First-principles data

- Tm deposited on InGaP2(110): DFT (r2SCAN) interfacial energy -3.70 J/m2
- Si3Ge(112) [P-4m2] [diamond structure (110)] deposited on HfO2(010) [Pbca]: r2SCAN+rVV10 interface separation energy 1.85 J/m2, closest atomic contact across the interface 1.71 Å, interface dipole potential step ΔV 1.48 eV